First-principles data

Crystal, System, Functional, Remark, Relative energy (rutile = 0) [meV per formula unit]
α-PbO2-type TiO2 co-doped with 1 Ca on Ti sites and 2 F on O sites in 8 formula units, "stress-free, lowest-energy arrangement identified", r²SCAN+rVV10, this method missed its lab check; these methods wrongly put other TiO2 phases below rutile; the α-PbO2-type cell's phonons weren't tested, -33.0